DFT results

* RuO4 adsorbed on chlorinated rutile TiO2(110), with 2.6 terminal Cl and 2.6 bridging Cl per nm², coverage 0.87 per nm², intact: r2SCAN+rVV10 (remark: not checked against measurements; depends on the slab's thickness) E_ads (negative for stable adsorption) -1.19 eV
* Ru(C6H6)(chd) adsorbed on Al-terminated RuAl(100) precovered with 4.3 C2H5 per nm², 1.61 nm² cell, chd: 1,3-cyclohexadiene: optB88-vdW//rev-vdW-DF2 (remark: the same calculation in rev-vdW-DF2 missed its lab check on clean surfaces) adsorption energy (negative values indicate binding) -0.74 eV, weakening of adsorption relative to the clean surface (positive if weaker) 0.01 eV
* iPrOH adsorbed on hydroxylated wurtzite ZnO(0001), with 5.6 bridging OH per nm², coverage 0.92 per nm², intact: HSE06-D3//r2SCAN+rVV10 (remark: not checked against measurements; the slab has an unscreened polarization field; at best metastable, as a reacted form is lower in r2SCAN+rVV10; a bond of the surface opens) E_ads (negative for stable adsorption) -1.32 eV
* H₂ on Ir(111) with 7.8 preadsorbed NH per nm², 1.03 nm² cell: rev-vdW-DF2 (remark: this method missed its lab check on clean surfaces; the layer rearranges into a lower form than its reference) adsorption energy (negative values indicate binding) -0.11 eV, weakening of adsorption relative to the clean surface (positive if weaker) -0.07 eV
* GaMe3 adsorbed on bare diamond(100), with symmetric dimers (2×1), coverage 0.99 per nm², intact: rev-vdW-DF2//r2SCAN+rVV10 (remark: the same calculation in r2SCAN+rVV10 missed its lab check; partly dissociated, with a bond stretched by over 18%; at best metastable, as a reacted form is lower in r2SCAN+rVV10) E_ads (negative for stable adsorption) -2.83 eV
* SiH₃N(CH₃)₂ on silicon-terminated CoSi₂(111) with a pre-existing acetylacetonate (acac) coverage of 3.4 per nm², 1.49 nm² cell, acac: acetylacetonate: rev-vdW-DF2 (remark: this method missed its lab check on clean surfaces; the surface itself rearranges; the layer rearranges into a lower form than its reference; an adsorbed state may be short-lived; it may split as it lands; the layer has a lower arrangement that the search missed) adsorption energy (negative values indicate binding) -0.33 eV
* HBr adsorbed on bare tetragonal SrTiO3(001), SrO-ended, coverage 0.83 per nm², intact: RPBE-D3//r2SCAN+rVV10 (remark: not checked against measurements; the real surface's reconstruction is left out; at best metastable, as a reacted form is lower in r2SCAN+rVV10) E_ads (negative for stable adsorption) -0.38 eV
* SiH₃N(CH₃)₂ adsorbed on the Si-terminated Mo₃Si(110) surface precovered with 8.9 Si atoms/nm², 1.35 nm² cell: RPBE//rev-vdW-DF2 (remark: the same calculation in rev-vdW-DF2 missed its lab check on clean surfaces) adsorption energy (negative values indicate binding) 0.22 eV
* Si₃H₈/PtSi(011) (b < a < c setting, Si-terminated) with 6.3 Cl/nm² preadsorbed, 1.58 nm² cell: rev-vdW-DF2 (remark: this method missed its lab check on clean surfaces) adsorption energy (negative values indicate binding) -0.36 eV, weakening of adsorption relative to the clean surface (positive if weaker) 0.12 eV
* MoO₂Cl₂ adsorbed on hydroxylated monoclinic ZrO₂(1̄11), with 2.3 terminal OH, 2.3 bridging OH and 2.3 H₂O per nm², coverage 0.75 per nm², intact: HSE06-D3//r2SCAN+rVV10 (remark: not checked against measurements; a bond of the surface opens) E_ads (negative for stable adsorption) -2.30 eV
* BCl₃ on β-Si₃N₄(0001) with 6.0 Cl and 6.0 NH per nm², coverage 0.67 per nm², intact: r2SCAN+rVV10 (remark: not checked against measurements) E_ads (negative for stable adsorption) -0.28 eV
* HCN adsorbed on Si-terminated TaSi2(10-12) precovered with 7.9 Si per nm², 1.53 nm² cell: RPBE//rev-vdW-DF2 (remark: the same calculation in rev-vdW-DF2 missed its lab check on clean surfaces) adsorption energy (negative values indicate binding) -0.77 eV, weakening of adsorption relative to the clean surface (positive if weaker) 0.48 eV
* NO adsorbed on Ru(0001) precovered with 2.0 CH2CHCHCH2 per nm², 1.02 nm² cell: rev-vdW-DF2 (remark: this method missed its lab check on clean surfaces) adsorption energy (negative values indicate binding) -3.00 eV, weakening of adsorption relative to the clean surface (positive if weaker) -0.14 eV
* CH₂CH₂CH₂CH₂CH₂ ring adsorbed on the silicon-terminated (210) face of HfSi (axes ordered b < c < a): rev-vdW-DF2 (remark: this method missed its lab check) adsorption energy (negative values indicate binding) -0.59 eV, E_f (vs. CH₄(g), H₂(g)) 2.86 eV
* Mo(321) precovered with 5.4 Al per nm², with adsorbed Mo(N(CH₃)₂)4, 1.67 nm² cell: optB88-vdW//rev-vdW-DF2 (remark: the same calculation in rev-vdW-DF2 missed its lab check on clean surfaces) adsorption energy (negative values indicate binding) -2.75 eV
* MoCl5 adsorbed on fluorinated bixbyite In2O3(111), with 3.4 bridging F per nm², coverage 0.56 per nm², intact: RPBE-D3//r2SCAN+rVV10 (remark: not checked against measurements; at best metastable, as a reacted form is lower in r2SCAN+rVV10; a bond of the surface opens) E_ads (negative for stable adsorption) -1.61 eV
* CO₂ adsorbed on amine-functionalized monoclinic HfO₂(001) with bridging NH₂ and bridging OH at 3.8 and 3.8 per nm², respectively, coverage 0.95 per nm², intact: RPBE-D3//r2SCAN+rVV10 (remark: not checked against measurements; the surface is metastable, as it has a lower form; at best metastable, as a reacted form is lower in r2SCAN+rVV10) E_ads (negative for stable adsorption) 0.07 eV
* Si₃H₈* on Co/Si-terminated CoSi(100) precovered with 4.3 PF₃/nm², 1.17 nm² cell: rev-vdW-DF2 (remark: this method missed its lab check on clean surfaces) adsorption energy (negative values indicate binding) -1.18 eV
* adsorbed Ni(PF₃)₄ on Al-terminated Ni₂Al₃(101̄1): rev-vdW-DF2 (remark: this method missed its lab check) adsorption energy (negative values indicate binding) -0.50 eV, reaction energy to form it from solid nickel and gaseous HF, PH₃ and H₂ -8.02 eV
* SiBr₃I on the Si/Ti-terminated C54 TiSi₂(131) surface (a < b < c setting): optB88-vdW//rev-vdW-DF2 (remark: the same calculation in rev-vdW-DF2 missed its lab check; an adsorbate has partly split; some starts fell apart, so it may be short-lived) adsorption energy (negative values indicate binding) -2.59 eV, formation energy referenced to gas-phase HBr, SiH₄, HI and H₂ -5.58 eV
* atomic N adsorbed on zinc-blende ZnS(110), with one H2S for each top Zn, a third of them split into SH and H, coverage 0.82 per nm²: RPBE-D3//r2SCAN+rVV10 (remark: not checked against measurements; the surface is metastable, as it has a lower form; at best metastable, as a reacted form is lower in r2SCAN+rVV10) E_ads (negative for stable adsorption) -2.29 eV, adsorption energy using one-half the total energy of free N₂ as the zero 2.76 eV
* trisilylamine adsorbed on GaN(0001), with NH2 on three in four of the top Ga atoms and NH3 on the rest, coverage 0.95 per nm², intact: ωB97M-V//r2SCAN+rVV10 (remark: not checked against measurements; the slab has an unscreened polarization field) E_ads (negative for stable adsorption) -0.58 eV
* Ta(NtBu)(NEt2)3 adsorbed on a free monolayer of WS2, coverage 0.72 per nm², intact: ωB97M-V//r2SCAN+rVV10 (remark: not checked against measurements) E_ads (negative for stable adsorption) -1.26 eV
* Co(CO)₄* on Al/Co-terminated CoAl(110) precovered with 2.2 CH₃CH(CH₂)CH₃/nm², 0.91 nm² cell: rev-vdW-DF2 (remark: this method missed its lab check on clean surfaces; it may split as it lands) adsorption energy (negative values indicate binding) -4.17 eV
* MoO₂Cl₂ on clean ZrN(100), coverage 0.73 per nm², intact: r2SCAN+rVV10 (remark: this method missed its lab check) E_ads (negative for stable adsorption) -6.65 eV
* AlI₃ on the CH₃CH(CH₃)O-modified Al₃Ti(110) slab (aluminum termination, initial CH₃CH(CH₃)O surface density 3.6 per nm²), 1.4 nm² cell: r2SCAN+rVV10//rev-vdW-DF2 (remark: the same calculation in rev-vdW-DF2 missed its lab check on clean surfaces; the layer rearranges into a higher form than its reference, and a lower one may exist; an adsorbed state may be short-lived; it may split as it lands) adsorption energy (negative values indicate binding) -1.20 eV, weakening of adsorption relative to the clean surface (positive if weaker) 1.27 eV
* SiH4 adsorbed on Si-terminated NiSi2(111) precovered with 5.2 CH2CHCH2 per nm², 1.15 nm² cell: rev-vdW-DF2 (remark: this method missed its lab check on clean surfaces; the surface itself rearranges; the layer has a lower arrangement that the search missed; the search may have missed a lower arrangement of the layer) adsorption energy (negative values indicate binding) -0.24 eV, weakening of adsorption relative to the clean surface (positive if weaker) -0.04 eV
* SiH2I2 adsorbed on Ru/Si-terminated CsCl-type RuSi(110) precovered with 2.1 tmm per nm², 0.97 nm² cell, tmm: trimethylenemethane: optB88-vdW//rev-vdW-DF2 (remark: the same calculation in rev-vdW-DF2 missed its lab check on clean surfaces; the surface itself rearranges; the layer rearranges into a higher form than its reference, and a lower one may exist; it may split as it lands) adsorption energy (negative values indicate binding) -1.35 eV, weakening of adsorption relative to the clean surface (positive if weaker) 0.38 eV
* Rh(acac)3 adsorbed on Al/Rh-terminated RhAl(110), acac: acetylacetonate: optB88-vdW//rev-vdW-DF2 (remark: the same calculation in rev-vdW-DF2 missed its lab check) adsorption energy (negative values indicate binding) -1.60 eV
* adsorbed CH₃NCH₂ on Al-terminated NiAl(100): r2SCAN+rVV10//rev-vdW-DF2 (remark: the same calculation in rev-vdW-DF2 missed its lab check) adsorption energy (negative values indicate binding) -2.91 eV, formation energy referenced to gas-phase CH₄, NH₃ and H₂ 0.58 eV
* atomic I adsorbed on Si-terminated Mo5Si3(110): RPBE//rev-vdW-DF2 (remark: the same calculation in rev-vdW-DF2 missed its lab check) adsorption energy (negative values indicate binding) -2.47 eV, E_f (vs. HI(g), H₂(g)) -1.43 eV
* AlMe2(OiPr) adsorbed on bare β-Ga2O3(010), coverage 0.73 per nm², intact: ωB97M-V//r2SCAN+rVV10 (remark: not checked against measurements; counts from the monomer, though the vapour can be largely dimers; the surface is metastable, as it has a lower form; at best metastable, as a reacted form is lower in r2SCAN+rVV10) E_ads (negative for stable adsorption) -4.36 eV